Computed values

Compound  Space group  Case  Method  Remark  Result
diamond-cubic Ge  Fd-3m  As on Ge's site next to Bi on Ge's site, net spin 1 μB at charge +1 and 0 μB at charge 0  HISS  one charge is never the lowest (negative U); it has rearranged away from the named sites; this method missed its lab check  (0/+) defect level above the top of the valence band 0.41 eV; (0/+) defect level below the bottom of the conduction band 0.66 eV
B1 lead(II) selenide  -  substitutional Ru on the Pb site  r2SCAN+rVV10 with HSE06 band edges  spin-orbit coupling matters here, and is left out; less sure for a partly filled d or f shell; this method missed its lab check  (0/+) defect level above the top of the valence band 0.50 eV; (0/+) defect level below the bottom of the conduction band 0.22 eV
interstitial Ti atom in amorphous hydrogenated silicon nitride, a-SiN:H, containing 20 at.% H  -  mean over the most stable site of each cell  HSE06 on r2SCAN geometries  not checked against measurements; the glass is a bond-switching model; inside a band  (3+/4+) defect level above the top of the valence band -0.22 eV
HfZrO4  Pc  vacancy of O next to a vacancy of O, on the O site with 2 Hf + 2 Zr neighbours at a mean 2.19 Å and the O site with 2 Hf + 2 Zr neighbours at a mean 2.19 Å, net spin 1 μB at charge -1 and 0 μB at charge -2, in a metastable form at charge -2  DFT-r2SCAN  one charge is never the lowest (negative U); this method missed its lab check  (2−/−) defect level above the top of the valence band 4.33 eV; (2−/−) defect level below the bottom of the conduction band 0.14 eV
α-quartz SiO2  P3221  C on O's site next to Hf on Si's site, in its lowest form at each charge  DFT-r2SCAN  depends on the cell's size; the pair may not be bound; its two charges lie on unlike sites or axes; not checked against measurements  (0/+) defect level above the top of the valence band 2.10 eV; pressure coefficient of ε(+1/0) − E_V 86 meV/GPa; pressure dependence of the (+1/0) level depth below E_C, d(E_C − E_T)/dP 7 meV/GPa
yttrium aluminum garnet (Y₃Al₅O₁₂)  -  substitutional Ag on the Al site, Wyckoff 16a site, 6-fold coordinated by O, mean neighbour distance 1.92 Å  r2SCAN with HSE06 band edges  less sure for a partly filled d or f shell; the host's gap may be too narrow  (+/2+) defect level above the top of the valence band 1.06 eV; (+/2+) defect level below the bottom of the conduction band 5.19 eV; (0/+) defect level above the top of the valence band 1.64 eV; (0/+) defect level below the bottom of the conduction band 4.61 eV; (−/0) defect level above the top of the valence band 2.92 eV; (−/0) defect level below the bottom of the conduction band 3.33 eV
zinc-blende gallium(III) arsenide  F4̄3m, cubic  substitutional Mo on the Ga site, M_tot = 2 μ_B at q = +1, M_tot = 1 μ_B at q = 0  HISS  the spin is unsure; this method missed its lab check  (0/+) defect level above the top of the valence band 0.91 eV; (0/+) defect level below the bottom of the conduction band 0.81 eV
4H-silicon carbide  -  silicon–carbon divacancy, most stable geometry for each charge state  DFT-HSE06  the spin is unsure; its two charges lie on unlike sites or axes; not checked against measurements  (−/0) defect level above the top of the valence band 2.00 eV; pressure coefficient of ε(0/-1) − E_V 6 meV/GPa; pressure dependence of the (0/-1) level depth below E_C, d(E_C − E_T)/dP -3 meV/GPa
corundum (aluminum oxide)  -  N in an interstitial position, M_tot = 2 μ_B at q = +1, M_tot = 1 μ_B at q = 0  DFT-HSE06  the same atoms are lower as another defect  (0/+) defect level above the top of the valence band 2.34 eV; (0/+) defect level below the bottom of the conduction band 5.77 eV
InAlP2  P-4m2  interstitial Ru  r2SCAN with HSE06 band edges  a lower state may be missing; less sure for a partly filled d or f shell; a charge may not be stable  (−/0) defect level above the top of the valence band 1.80 eV; (−/0) defect level below the bottom of the conduction band 0.47 eV; (2−/−) defect level above the top of the valence band 1.98 eV; (2−/−) defect level below the bottom of the conduction band 0.28 eV
Ge interstitial in a-SiOCN with 11% H  -  mean over the most stable site of each cell  r2SCAN+rVV10 on r2SCAN geometries  not checked against measurements; the glass is a bond-switching model  (0/2+) defect level above the top of the valence band 1.18 eV
rhombohedral LaAlO3  R-3c  Sr on La's site next to Sr on La's site, in its lowest form at each charge  DFT-r2SCAN  the pair may not be bound; one charge would lose its carrier to a band; not checked against measurements  (2−/0) defect level above the top of the valence band -0.43 eV
diamond (carbon)  -  H in an interstitial position neighboring Mg at a substitutional site, most stable geometry for each charge state  DD-r2SCAN  -  (−/0) defect level above the top of the valence band 2.19 eV; pressure coefficient of ε(0/-1) − E_V 1 meV/GPa; pressure dependence of the (0/-1) level depth below E_C, d(E_C − E_T)/dP 4 meV/GPa
Zn₇MgSe₈  F4̄3m, cubic  C in an interstitial position, ordered alloy  DFT-HSE06  a lower state may be missing; the host's gap may be too narrow; this method missed its lab check  (+/2+) defect level above the top of the valence band 0.58 eV; (+/2+) defect level below the bottom of the conduction band 1.91 eV; (0/+) defect level above the top of the valence band 1.05 eV; (0/+) defect level below the bottom of the conduction band 1.44 eV; (−/0) defect level above the top of the valence band 2.00 eV; (−/0) defect level below the bottom of the conduction band 0.50 eV
α-SnO  P4/nmm  Nb on Sn's site  DD-RSH-CAM  an unsure finite-size correction; less sure for a partly filled d or f shell; the host's gap may be too wide; this method missed its lab check  (+/2+) defect level above the top of the valence band 0.32 eV
Al₇ScN₈  Cm, monoclinic  substitutional Re on the Al site, alloy with ordered site occupancy, 2a crystallographic site with 4 adjacent nitrogen atoms, 1.91 Å away on average  r2SCAN with HSE06 band edges  spin-orbit coupling matters here, and is left out; less sure for a partly filled d or f shell; a charge may not be stable; an unsure finite-size correction; the host's gap may be too narrow  (3−/2−) defect level above the top of the valence band 5.09 eV; (3−/2−) defect level below the bottom of the conduction band 0.26 eV
OH on S's site in free-standing monolayer WSSe (Janus 2H)  -  -  rev-vdW-DF2  a carrier spreads over the cell; such values missed their lab check  (0/+) defect level above the top of the valence band 1.26 eV; (0/+) defect level below the bottom of the conduction band 0.48 eV; vacuum-aligned ε(+1/0) -4.38 eV; (−/0) defect level above the top of the valence band 1.80 eV; (−/0) defect level below the bottom of the conduction band -0.06 eV; vacuum-aligned ε(0/-1) -3.84 eV
rutile germania  P4₂/mnm, tetragonal  substitutional Zn on the Ge site, total magnetic moment 2 μB for q = 0 and 1 μB for q = -1, metastable configuration at q = 0  DD-r2SCAN  -  (−/0) defect level above the top of the valence band 1.41 eV; (−/0) defect level below the bottom of the conduction band 3.59 eV
sinoite (disilicon dinitride oxide)  -  substitutional Sc on the Si site, M_tot = 1 μ_B at q = 0, M_tot = 0 μ_B at q = -1  DFT-r2SCAN  this method missed its lab check  (−/0) defect level above the top of the valence band 0.33 eV; (−/0) defect level below the bottom of the conduction band 5.30 eV
zinc-blende SiGe  F-43m  Ag on Si's site, an ordered alloy, net spin 1 μB at charge 0 and 2 μB at charge -1  DFT-r2SCAN  the spin is unsure; this method missed its lab check  (−/0) defect level above the top of the valence band 0.34 eV; (−/0) defect level below the bottom of the conduction band 0.43 eV
silicon carbodiimide nitride  Aea2, orthorhombic  substitutional W on the Si site  DD-RSH-CAM  spin-orbit coupling matters here, and is left out; less sure for a partly filled d or f shell  (+/2+) defect level above the top of the valence band 2.01 eV; (+/2+) defect level below the bottom of the conduction band 5.45 eV; (0/+) defect level above the top of the valence band 3.31 eV; (0/+) defect level below the bottom of the conduction band 4.14 eV
ferroelectric lithium tantalate  -  substitutional Bi on the Li site  r2SCAN with HSE06 band edges  spin-orbit coupling matters here, and is left out; an unsure finite-size correction; the host's gap is unsure  (2+/4+) defect level above the top of the valence band 1.70 eV; (2+/4+) defect level below the bottom of the conduction band 3.74 eV
zinc-blende ZnS  F4̄3m, cubic  substitutional Si on the Zn site  DD-RSH-CAM  -  (0/2+) defect level above the top of the valence band 2.87 eV; (0/2+) defect level below the bottom of the conduction band 1.22 eV
tetragonal STO  I4/mcm, tetragonal  substitutional Tc on the Ti site, M_tot = 2 μ_B at q = +1, M_tot = 3 μ_B at q = 0  DD-r2SCAN  depends on the cell's size; may include a distortion of the host itself  (0/+) defect level above the top of the valence band 1.72 eV; (0/+) defect level below the bottom of the conduction band 2.03 eV